crystal & space group & system & functional & remark & formation enthalpy [eV] \\
\hline
hexagonal Ba-Ir compound BaIr & #194 & V_Ir^{0}, 32-atom simulation cell, Ba-rich chemical potentials & r2SCAN meta-GGA & doubtful & 1.28 \\
LaN2 & I4/mmm & neutral N vacancy, 24-atom cell, La-rich & DFT (PBEsol) & - & -1.47 \\
Ba2NiTe4O10Cl2 & P-1 & neutral Cl vacancy, 38-atom cell, from the pure elements & HSE06 hybrid DFT & - & 3.15 \\
monoclinic HgC4N2H4Br2 & #12 & V_C^{0}, 26-atom supercell, elemental reference states & SevenNet-l3i5+D3(BJ) (machine-learned potential) & doubtful: the cell's symmetry or starting geometry may have kept it from a lower structure & 2.48 \\
rhombohedral Ca-Mg compound Ca4Mg3 & #148 & V_Ca^{0} (next to 2 Ca and 6 Mg), 28-atom simulation cell, Ca-rich chemical potentials & DFT-LDA & doubtful: it includes the strain energy of another functional's geometry & 1.02 \\
orthorhombic CdZn3STe3 & #25 & V_Te^{0} (next to 2 Cd and 2 Zn), 32-atom supercell, elemental reference states & HSE06 hybrid DFT & doubtful: it includes the strain energy of another functional's geometry & 2.12 \\
CsNaHgS2 & C2/m & neutral Na interstitial, 30-atom cell, from the pure elements & DFT (PBEsol) & - & 0.61 \\
tetragonal La-Y-Al compound La14YAl & #123 & V_La^{0} (site 2 of 5), 32-atom supercell, elemental reference states & r2SCAN meta-GGA & - & 1.58 \\
monoclinic In5AlP4As2 & #6 & P_As^{0} (next to 2 Al and 2 In), 24-atom supercell, elemental reference states & WC & doubtful: it includes the strain energy of another functional's geometry & -0.05 \\
orthorhombic In2Ga3BAs6 & #25 & V_As^{0} (site 2 of 6), 24-atom supercell, elemental reference states & BEEF-vdW & doubtful: it includes the strain energy of another functional's geometry & 1.48 \\
HfMnIr2Co2Al2 & P-4m2 & neutral Co-on-Hf antisite, 32-atom cell, from the pure elements & DFT-LDA & doubtful: it includes the strain energy of another functional's geometry & 3.33 \\
tetragonal Mg-W-Pt compound MgWPt2 & #123 & Pt_Mg^{0}, 32-atom supercell, elemental reference states & r2SCAN meta-GGA & - & 0.15 \\
tetragonal zirconium nickel arsenide (ZrNi5As) & #123 & V_Ni^{0} (12-fold site), 28-atom supercell, elemental reference states & optB86b-vdW & doubtful: it includes the strain energy of another functional's geometry & 1.58 \\
Rh4PdAl5 & P4/mmm & neutral Pd-on-Rh antisite (site 2 of 2), 40-atom cell, from the pure elements & r2SCAN meta-GGA & - & 0.72 \\
trigonal Zn8S5Se2Te & #156 & Te_Zn^{0} (site 5 of 8), 48-atom supercell, elemental reference states & PET-OMat-S (machine-learned potential) & - & 3.42 \\
β-CoSO4 & - & V_S^{0}, 48-atom supercell, elemental reference states & r2SCAN meta-GGA & not the ground state & 8.44 \\